crystal	space group	system	functional	volume per atom [Å3/atom]
LaMn2Li3	P6/mmm	-2.4% uniaxial strain along [1-100]	PET-OMat-S (machine-learned potential)	19.8